Formula	Symmetry	System	Method	Closest boron–arsenic distance, charge state +3 [Å]	Closest boron–gallium distance, charge state +1 [Å]	Closest boron–arsenic distance, charge state -1 [Å]	Closest boron–arsenic distance, charge state -2 [Å]
CuAu-ordered GaAlAs2	P-4m2, No. 115	B interstitial defect, alloy with ordered site occupancies	DD-RSH-CAM	2.07	1.97	1.95	1.99